Calculated properties

tetragonal Sr2RhIrSi2 in P-4m2, no. 115 by r²SCAN+rVV10 → mean atomic volume 24 Å^3/atom
Sr3AlSb3 in Cmce, (201) surface, ending in Sr over Sb, Sr, Sb, Al, Sr, Sb and Sr by r²SCAN+rVV10 → γ_surf 0.7 J/m^2
argutite (GeO2), Al_Ge-Al_Ge complex by HSE06 (remark: shallow levels aren't counted) → maximum stable defect charge q 0 e, minimum stable charge -2 e
CuAlBr4 in P-42c, Al on Cu's site, in equilibrium with the phases into which the crystal would decompose by r²SCAN+rVV10 with HSE06 band edges (remark: further charges may be stable) → E_form (EF at midgap) 3.82 eV
orthorhombic La5N4F in Immm, no. 71, (013) surface plane, terminated by F over La and, on the other side, terminated by La over N, La and N by r2SCAN → averaged surface energy E_surf 1.07 J/m^2, tensile surface stress averaged over both faces and all in-plane directions -0.6 N/m
Be2Ge2As3P in C2, (110) surface, ending in half a plane of As over Be, As and Ge, from the bulk band edges by r2SCAN → E_vac − E_VBM 4.6 eV
tetragonal Cr5Ge3 in I4/mcm, no. 140, (110) surface plane, terminated by a half-occupied layer of Ge over Cr2Ge by r2SCAN → γ_surf 1.2 J/m^2
orthorhombic TiRhSi in Pnma, no. 62, Va_Ti^{0} defect, μ_Ti at the Ti-rich limit by r2SCAN → formation enthalpy 3.3 eV
monoclinic TmMoO4F in C2/m, no. 12, Cl_O defect, Wyckoff 4i, at 0.26 0 0.45 in direct coordinates by r²SCAN with HSE06 band edges → 0–0 transition energy for hole capture starting from charge state 0 3.61 eV, lattice relaxation energy for hole capture by the 0 charge state 1.02 eV, mean energy of the phonons coupled to hole capture by a centre of charge 0 70 meV, classical energy barrier for hole capture by multiphonon emission at charge 0 1.64 eV, peak photon energy emitted if hole capture by the 0 charge state is radiative 2.59 eV, free-to-bound emission linewidth at 300 K (hole capture in charge state 0) 0.67 eV
orthorhombic Ca3YSe4 in Cmmm, no. 65, (110) surface plane, terminated by a half-occupied layer of Ca over 2 Se by r²SCAN+rVV10 → γ_surf 1.1 J/m^2
shandite-type Co3In2S2, (0001) surface plane, terminated by a half-occupied layer of In over S by r2SCAN → shift of the outer In atoms toward the vacuum, relative to the slab midplane 0.04 Å
monoclinic Hf2TiS6 in C2/m, no. 12, Va_Ti defect by r²SCAN+rVV10 with HSE06 band edges → trap level Et − Ev (+2/0) 0.35 eV, trap depth Ec − Et (+2/0) 0.95 eV
Zn4P6ON12 in I-43m, N vacancy, in equilibrium with the phases into which the crystal would decompose by r²SCAN with HSE06 band edges (remark: further charges may be stable) → formation energy E_f of the defect with charge +1 for a Fermi level at the top of the valence band 0.00 eV, formation energy E_f of the defect with charge 0 for a Fermi level at the top of the valence band 3.15 eV, formation energy E_f of the defect with charge -1 for a Fermi level at the top of the valence band 6.00 eV, formation energy E_f of the defect with charge -2 for a Fermi level at the top of the valence band 10.75 eV, formation energy E_f of the defect with charge -3 for a Fermi level at the top of the valence band 15.48 eV
rhombohedral RbYS2 in R-3m, no. 166, P_S defect by r²SCAN+rVV10 with HSE06 band edges → ZPL of the conduction-band-to-defect transition (initial charge state 0) 1.91 eV, relaxation energy for electron capture in charge state 0 0.56 eV, average phonon energy ⟨ħω⟩ for electron trapping at a defect of charge 0 26 meV, Huang–Rhys factor S (lower bound, electron capture, q = 0) 21.2, classical CC-diagram barrier to nonradiative electron trapping by a defect of charge 0 0.81 eV, emission peak energy for radiative electron capture in charge state 0 1.35 eV
α-CdP2, S_P defect, Wyck. 4a, frac. coords. 0.01 0.73 0.15 by HSE06 (remark: further charges may be stable) → trap level Et − Ev (+1/-1) 1.54 eV, trap depth Ec − Et (+1/-1) 0.57 eV
FeRh0.767Si0.233 in Pm-3m, no. 221, random-alloy phase by r2SCAN (remark: The cell didn't keep the structure that is given, since its atoms moved up to 1.5 Å from their sites and it was strained by 24%, so its values are those of a distorted form) → E_form -0.2 eV atom⁻¹
orthorhombic K2LiInAs2 in Cmce, no. 64, hole trapped by its own lattice distortion by r²SCAN+rVV10 (remark: no self-trapped carrier was found) → trapping energy 0.00 eV
monoclinic La6N3SeS2 in C2/m, no. 12, (001) surface plane, terminated by Se over La and, on the other side, terminated by La over N, La and S by r2SCAN → averaged surface energy E_surf 1.19 J/m^2, tensile surface stress averaged over both faces and all in-plane directions 0.7 N/m
monoclinic HfO2, Ca_Hf-H_i complex by HSE06 (remark: the host may rearrange around Ca_Hf–H_i(+2); the host may rearrange around Ca_Hf–H_i(+1)) → trap level Et − Ev (+2/+1) 0.24 eV, trap depth Ec − Et (+2/+1) 5.44 eV
monoclinic BaW2TeO9 in P2_1, no. 4, (001) surface plane, terminated by O over Te by r2SCAN → shift of the outer O atoms toward the vacuum, relative to the slab midplane 0.00 Å
tetragonal Hf2Pt3 in I4/mmm, no. 139, (110) surface plane, terminated by Hf2Pt3 over Hf2Pt3 by r2SCAN → workfunction 4.3 eV
Cu2S in P43212, interstitial Cu, in the growth that favours it most by r²SCAN with HSE06 band edges → E_form (EF at midgap) 1.05 eV
tetragonal AgMg2GaS4 in I-42m, no. 121, H_i defect by r²SCAN with HSE06 band edges → free-to-bound emission linewidth at 300 K (hole capture in charge state -1) 0.55 eV
clinopyroxene MgGeO3 in C2/c, no. 15, H_i defect, Δμ at the growth limit of lowest defect ΔHf by r²SCAN with HSE06 band edges → E_form (EF at midgap) 0.23 eV